Simulation summary

r²SCAN gives Mg₆ZnGa [I4/mmm] a free-carrier plasma energy without interband screening of 7.76 eV, a minimum Drude plasma frequency over polarization directions of 7.68 eV, a lowest plasmon energy of 11.70 eV, a localised surface plasmon Q factor (−ε_1/ε_2) for 633 nm light of 2.3, a solar energy absorption of an opaque layer of 12 % and a visible light transmittance of a 10 nm film of 19 %.
r²SCAN gives La3Rh2Pd2Ge4 [Immm] a free-carrier plasma energy without interband screening of 2.77 eV, a minimum Drude plasma frequency over polarization directions of 2.38 eV, a lowest plasmon energy of 12.95 eV, a solar energy absorption of an opaque layer of 49 %, a visible light transmittance of a 10 nm film of 35 % and a spectral width of the hyperbolic regime of 0.00 eV.